Simulation summary

At the DFT (PBEsol) level, LiCaN (space group P42/mmc, No. 131) shows an elastic Debye temperature of 566.2 K. According to DFT (PBEsol), LaCoIn5 (space group P4/mmm) has a volume of 23 Å³ per atom. According to DFT (PBEsol), Hg5S3Te2 (space group I-4m2) has an energy of formation of -0.2 eV per atom. According to DFT (r2SCAN), AlPO2S2 (space group P1) has a hole mass (harmonic mean over directions) of 1.410 m_e. At the DFT (r2SCAN) level, Sc2VZn (space group P4/mmm, No. 123) (cell parameters taken from Sc2NbZn) shows a mean distance to the nearest neighbour of 2.979 Å and a mean distance from the V site to its 12 nearest neighbours of 3.027 Å. At the hybrid DFT (HSE06) level, Sc2ZrN2 (space group Immm, No. 71) shows a volume of 14 Å³ per atom. According to DFT (r2SCAN), Cu2SiO4 (space group I-42d, No. 122) ((001) biaxial strain, ε∥ = +1.6%, ε⊥ = 0) has a mean distance to the nearest neighbour of 1.730 Å, a shortest distance from Si to its first shell of neighbours of 1.640 Å and a longest distance from Si to its first shell of neighbours of 1.640 Å. According to DFT (PBEsol), Li2Cd2PSb (space group R3m, No. 160) has a volume of 21 Å³ per atom. According to HSE06+D3(BJ), HfSn2S5Se (space group P3m1, No. 156) (cell parameters taken from HfTi2S5Se) has a calculated smallest direct gap of 1.419 eV. At the rVV10 level, Sn2PbGeSe8 (space group P2/m) (+1.5% shear strain between [100] and [010]) (remark: without LO-TO splitting) shows a top optical phonon of 182 cm⁻¹. At the DFT (r2SCAN) level, LaHgSbO (space group P4/nmm, No. 129) shows a density of 8.518 g/cm³, a mean distance to the nearest neighbour of 2.687 Å, a lattice constant a of 4.363 Å, a lattice constant c of 9.773 Å and a mean distance from the Sb site to its 4 nearest neighbours of 2.931 Å. According to r2SCAN+SOC, Ta2W2Mo (space group C2/m, No. 12) has a density of states within about 0.2 eV of the Fermi level of 0.500 states/eV per atom. According to DFT (r2SCAN), NaLiAgSb (space group F-43m, No. 216) has a hole mass (harmonic mean over directions) of 0.096 m_e. At the DFT (r2SCAN) level, Co2CdGe2 (space group C2/m, No. 12) shows a density of states within about 0.4 eV of the Fermi level of 0.883 states/eV per atom. At the CAM-B3LYP level, ordered PbS0.6Se0.4 (space group R-3m, No. 166) (uniaxial [0001] strain of -4.5%) shows a calculated smallest direct gap of 3.118 eV, an energy relative to the unstrained cell of 10.41 meV/atom and a uniaxial stress, positive in tension of -2.490 GPa. According to DFT (r2SCAN), Sc4InAl (space group P-6m2) (+3% shear strain between [0001] and [1-100]) has a mean distance to the nearest neighbour of 2.922 Å, a shortest distance from Sc to its first shell of neighbours of 2.865 Å and a longest distance from Sc to its first shell of neighbours of 3.324 Å. According to optB88-vdW, NaScIn2Cl6 (space group R3) (remark: doubtful) has a calculated smallest direct gap of 3.029 eV. According to MACE-MPA-0+D3(BJ) (machine-learned potential), KAgBr2 (space group P4/nmm, No. 129) has a volume of 32 Å³ per atom. According to PET-MAD-S 1.6 (machine-learned potential), CsRbHgF6 (space group P3m1, No. 156) has a lowest optical phonon at the zone centre (negative if imaginary) of 64.87 cm⁻¹. According to hybrid DFT (HSE06), ZrCu2In (space group Pmmm, No. 47) has a calculated band gap of 0.0 eV. According to DFT (PBEsol), GaAl2N3 (space group I-4m2) (-1% biaxial strain in the (001) plane) has a strain normal to the (001) plane of 1.097 %. At the DFT (r2SCAN) level, NaKSeO4 (space group I-4, No. 82) shows a mean electron mass of 0.63 electron masses. According to DFT (LDA), Ba2AgCu (space group R3m, No. 160) (ε_biax = -2% in the (11-20) plane) has a calculated band gap of 0.0 eV. According to r2SCAN+rVV10, W2O2Cl3F3 (space group Pm, No. 6) has a volume of 20 Å³ per atom. At the DFT (LDA) level, Zn2Si (space group Fm-3m, No. 225) shows a density of states within about 0.2 eV of the Fermi level of 0.215 states/eV per atom, a mean Fermi velocity of 10.32 10⁵ m/s, a shear modulus (Hill average) of 23.86 GPa, a Young's modulus (Hill average) of 65.79 GPa, an elastic constant C11 of 111.9 GPa and an elastic constant C12 of 79.66 GPa. According to AM05, Cu2CrScO4 (space group C2/m, No. 12) has a calculated band gap of 1.4 eV. At the DFT (PBEsol) level, La2RhC (space group Immm, No. 71) shows a calculated band gap of 0.0 eV. At the HSE12s level, ordered Ba0.5Sr0.5F (space group R-3m, No. 166) shows a volume of 28 Å³ per atom. According to MACE-MPA-0 (machine-learned potential), Y5AlSb6 (space group R3, No. 146) has a shear modulus (Hill average) of 16.85 GPa, a Young's modulus (Hill average) of 45.35 GPa, an elastic constant C11 of 81.13 GPa, an elastic constant C12 of 57.40 GPa, an elastic constant C13 of 16.49 GPa and an elastic constant C33 of 99.76 GPa. At the DFT (PBEsol) level, K2YSbTe4 (space group P2/m, No. 10) shows a bulk modulus of 29 GPa. At the HISS level, In3Ga2AsBi4 (space group R3m) (on the lattice of In3Ga2AsSb4) shows a calculated band gap of 0.0 eV. At the DFT (r2SCAN) level, Ta3Rh5 (space group Cmmm, No. 65) ((001) biaxial strain, ε∥ = +1.6%, ε⊥ = 0) shows a lowest optical phonon at the zone centre (negative if imaginary) of 97.15 cm⁻¹.